| Formula | Case | Theory | Remark | Intensity-weighted band center in the harmonic approximation [cm^-1] |
|---|---|---|---|---|
| OH-terminated α-cristobalite SiO2(101) with 4.9 single Si-OH groups per nm² | band of the antisymmetric deformation of CH3 bonded to N (12 modes per cell) at the reacting site after the step Zr-O-H* + Hf(NMe2)4 → Zr-O-Hf(NMe2)3* + HNMe2 (earlier: ZrCl4 binds at O-H and loses Cl as HCl, then H2O replaces the grafted group's Cl with OH, releasing HCl (three times)), cell covering 1.6 square nanometres | rev-vdW-DF2 | such values missed their lab check in r2SCAN+rVV10; the product may have lower forms | 1431 |